Simulation summary

TaMoN (P4/nmm) by LDA -> density of states within about 0.4 eV of the Fermi energy 0.281 states/eV per atom
C<sub>2</sub>HfN<sub>3</sub>Zr<sub>4</sub> (I4mm), Ta on the Zr site (site 3 of 4), site fraction 1/20 by HISS -> density of states within about 0.4 eV of the Fermi energy 0.210 states/eV per atom
IrCo4Al5 (Cmmm) by r2SCAN -> density of states within about 0.4 eV of the Fermi energy 0.412 states/eV per atom
Fe<sub>3</sub>Ni<sub>3</sub>PdPt (P4mm) by r2SCAN -> density of states within about 0.4 eV of the Fermi energy 0.729 states/eV per atom, spin polarisation near the Fermi level -61.86 %, largest on-site spin moment 3.265 μB
Cd<sub>6</sub>MgMnS<sub>4</sub>Se<sub>4</sub> (P2/m) by r2SCAN -> density of states within about 0.4 eV of the Fermi energy 0.066 states/eV per atom, spin polarisation near the Fermi level 84.30 %, largest on-site spin moment 4.426 μB
HfPt4Se10 (P-3m1) by GFN1-xTB (tight binding) (remark: doubtful: it relaxed to a cell whose proportions differ from the given one's by over 8%) -> density of states within about 0.4 eV of the Fermi energy 0.510 states/eV per atom
CuRu<sub>2</sub>Ti<sub>3</sub> (P4/mmm), Pd on the Cu site, site fraction 1/4 by HSE06 -> density of states within about 0.4 eV of the Fermi energy 0.406 states/eV per atom
TaNb4C5 (R-3m), neutral Ta-on-Nb antisite (site 1 of 2), 40-atom cell by HSE06 -> density of states within about 0.4 eV of the Fermi energy 0.295 states/eV per atom